Co substituting for Al at the Σ9 (221)[1-10] symmetric tilt grain boundary in CsCl-type RuAl, substituting for Al 1.7 Å from the boundary plane, one solute atom per 0.80 nm² / r2SCAN meta-GGA (remark: not checked against measurements) / segregation energy from a substitutional site in bulk RuAl (negative if bound) -0.07 eV
Ru-site Ni at the coincidence interface of RuAl(110) on O-terminated α-quartz SiO2(0001), one solute atom per 1.26 nm², matched at 10:6 surface cells, rotated by 0°, SiO2 strained by 1.1% and -1% / DFT (PBEsol) (remark: not checked against measurements; an idealized interface, with no sites tried inside the SiO2; the partner has distorted; the interface was relaxed in a higher electronic state) / segregation energy from a substitutional site in bulk RuAl (negative if bound) (most stable site) -0.72 eV